Computed values

formula  symmetry  case  method  result
Fe4RhPt  F-43m, No. 216  neutral Rh_Pt defect, cell size N_atoms = 24  r2SCAN  density of states within about 0.4 eV of the Fermi level 0.653 states/eV per atom; spin polarisation near the Fermi level -54.30 %; net spin moment of the cell 49.98 μB; largest spin moment on one atom 2.941 μB
TiHfCN  Pmm2, No. 25  Sn_Ti defect (next to 2 C and 4 N), substitution level 1/8  HSEsol  density of states within about 0.4 eV of the Fermi level 0.201 states/eV per atom
NbV2Mo  P4/mmm, No. 123  neutral Vac_Mo defect, cell size N_atoms = 32  HSE06  density of states within about 0.4 eV of the Fermi level 0.970 states/eV per atom
K2IClF2  I4mm, No. 107  -  r2SCAN  volume 25.1 Å³/atom
SrGaP  Pnma, No. 62  (100) surface plane, 10.8 Å slab  HSE06  calculated band gap 0.00 eV
FeCo6Ga5  Cmmm  (010) surface, 6.0 Å film  PBEsol  work function 4.88 eV
W6Ag  R-3  (10-10) surface, 3.4 Å film  PET-OMat-S (machine-learned potential)  surface energy 2.41 J/m2
Sr2Pt4Ga3Sn  P-4m2, No. 115  neutral V_Pt defect (site 1 of 3), cell size N_atoms = 30  r2SCAN  density of states within about 0.4 eV of the Fermi level 0.417 states/eV per atom
ordered SnPtS3.5Te0.5  Cm, No. 8  neutral V_S defect (site 1 of 5), cell size N_atoms = 24  r2SCAN  calculated widest gap near the Fermi level 0.408 eV; calculated gap between filled and empty levels 0.408 eV
FePtCu2  I-4m2, No. 119  -  HSE03  calculated band gap 0.00 eV
Cs2TeCl4I2  I4/mmm  neutral I-on-Te antisite, 36-atom cell  r2SCAN+rVV10  net spin moment of the cell 1 μB; largest spin moment on one atom 0.305 μB
Sc3N2  P-3m1, No. 164  C_N defect, substitution level 1/14  PBEsol  substitution energy 2.68 eV